Simulation summary

InAl$_{4}$AsP$_{4}$ (space group Imm2) | HSE06 | theoretical band-gap energy 1.73 eV